mTASK run on BaAs2P in C2/m, Si substituting for P, 1 in 8 finished: calculated widest gap near the Fermi level = 1.451 eV, calculated gap between filled and empty levels = 0.000 eV
AM05 run on orthorhombic Nb₂O₈TiV in Cmmm (remark: doubtful: it includes the strain energy of another functional's geometry) finished: formation energy = -2.7 eV/atom
PBEsol run on orthorhombic CdTe₂Zn(110) slab in Pmc2₁, 11.5 Å film finished: ionization potential = 5.2 eV
r2SCAN run on triclinic Cd₂MgO₄Zn in P1, V_Zn⁰, 32-atom cell finished: mean outward shift of the defect site's first shell of neighbours = 0.274 Å, largest shift of a host atom = 0.347 Å
vdW-DF2 run on rhombohedral BaCoLa₂(112̄0) slab in R3̄m, 8.1 Å film finished: density of states within about 0.2 eV of the Fermi level = 1.417 states/eV per atom
LDA run on tetragonal Al₂SSi in I4̄2d finished: formation energy = -0.4 eV/atom
PET-OMat-S (machine-learned potential) run on D022 Al₃Ta, Zn_Ta, 1 in 9 finished: substitution energy = 2.1 eV
HSE03 run on tetragonal CrV₈(100) slab in I4/mmm, 4.4 Å film finished: density of states within about 0.2 eV of the Fermi level = 0.714 states/eV per atom
HSE06+D3(BJ) run on 1T-S₂Ti in P3̄m1, vanadium substitutional on titanium, 1 in 9 (remark: doubtful: it includes the strain energy of another functional's geometry) finished: substitution energy = 1.7 eV
HSE06 run on orthorhombic AlIn₂Sb₃ in Pmmn, Fᵢ⁰, 24-atom cell, from the pure elements (remark: doubtful: it includes the strain energy of another functional's geometry) finished: formation energy = -3.1 eV
PBEsol run on tetragonal F₅Fr₂OV in I4mm, S_O, 1 in 4 (remark: doubtful: the cell isn't fully relaxed) finished: substitution energy = 2.8 eV
LDA run on hexagonal CGe₃Y₅ in P6₃/mcm finished: density of states within about 0.4 eV of the Fermi level = 0.568 states/eV per atom
r2SCAN run on monoclinic BiCdClS₂ in C2/m, V_Bi⁰, 30-atom cell finished: net spin moment of the cell = 3 μB
r2SCAN run on O₄SrW, (010)-cut slab, about 12 Å thick (on the ordered crystal's own axes) finished: ionization potential = 7.0 eV
PBEsol run on V3Al in Cmmm, neutral V vacancy (next to 4 Al and 10 V), 36-atom cell finished: density of states within about 0.4 eV of the Fermi level = 1.130 states/eV per atom
PBEsol run on NpAsTe in P4/nmm, (100) surface, 6.1 Å film (remark: doubtful: the result may have an error that comes from the set-up or the analysis) finished: largest spin moment on one atom = 3.499 μB
r2SCAN run on rhombohedral Al₄Co₂Rh in R3̄m finished: lattice constant a = 4.070 Å, lattice constant c = 19.46 Å
r2SCAN run on orthorhombic AuIn₂Yb in Cmcm finished: density of states within about 0.2 eV of the Fermi level = 0.310 states/eV per atom
PBEsol+D3(BJ) run on SnAu in Pm-3m, (110) surface, 7.4 Å film (remark: doubtful: it includes the strain energy of another functional's geometry) finished: surface energy = 1.2 J/m2
r2SCAN run on orthorhombic AgS₄ScSn in Imma, Bi_Sn, 1 in 4 finished: lattice constant a = 7.570 Å, lattice constant b = 7.694 Å, lattice constant c = 10.88 Å, mean distance from the doped site to its 6 nearest neighbours = 2.772 Å, change in volume per atom = 1.595 %
HISS run on TaTi2SnSe8 in P3m1, Bi substituting for Ti (site 2 of 2), 25% Bi finished: density of states within about 0.4 eV of the Fermi level = 0.240 states/eV per atom
HSE06 run on orthorhombic CoCs₂Pd₂S₄ in Fmmm, Oᵢ⁰, 36-atom cell finished: calculated widest gap near the Fermi level = 1.942 eV, calculated gap between filled and empty levels = 1.942 eV, net spin moment of the cell = 4 μB, largest spin moment on one atom = 1.089 μB
r2SCAN run on rhombohedral Be₁₇Zr₂ in R3̄m, V_Be⁰ (10-fold site), 38-atom cell, Be-rich finished: formation energy = 2.1 eV
r2SCAN run on trigonal LiRhSe₂(101̄0) slab in P3̄m1, 9.8 Å film finished: mean distance to the nearest neighbour = 2.513 Å, distance between the film's outermost nuclei = 8.493 Å, shortest distance between two atoms = 2.394 Å
HSE06 run on Hg3ZrSe2Br6 in P21/c, (001) surface, 6.8 Å film finished: mean distance to the nearest neighbour = 2.504 Å, distance between the film's outermost nuclei = 4.912 Å, shortest distance between two atoms = 2.416 Å
TASK run on CrSi4P4 in P1, Pb substituting for P (site 1 of 4), 1 in 16 (remark: doubtful: the average over energy may be far from the value at the Fermi level itself, and can even change the other way) finished: spin polarisation near the Fermi level = -83.96 %
PBEsol+D3 run on Be2CuGaS4 in I-42m, Sn substituting for Ga, 1 in 4 (remark: doubtful: it includes the strain energy of another functional's geometry) finished: substitution energy = 2.2 eV
r2SCAN run on tetragonal PtRhTiZn in I4̄m2 finished: density of states within about 0.2 eV of the Fermi level = 0.329 states/eV per atom, mean Fermi velocity = 6.130 10⁵ m/s
r2SCAN+rVV10 run on rhombohedral Fe₄Ni(101̄1) slab in R3̄m, 8.4 Å film finished: magnetic moment = 2.5 μB/atom
PBEsol run on orthorhombic BeCsF₃(001) slab in P2₁2₁2₁, 12.9 Å film finished: ionization potential = 7.2 eV
MS-PBEl run on tetragonal InSn₂Te₄(110) slab in I4̄2d, 7.4 Å film finished: calculated band gap = 0.0 eV
optB88-vdW run on Pd₃V, (111)-cut slab, about 11 Å thick, with Zn for the outermost Pd finished: work function = 4.0 eV